Calculated properties

LAK ΔSCF on r²SCAN geometries run on a-InGaZnO4 (low density, 5.24 g/cc), O atom (neighbours Ga at 1.83 Å (which has 4 O), Zn at 2.03 Å (4 O), In at 2.10 Å (5 O)), defect-free, quenched sample 1 (remark: not checked against measurements; a learned potential made the glass) finished: core-level O 1s binding-energy shift (relative to its element's mean in the defect-free film) = -0.08 eV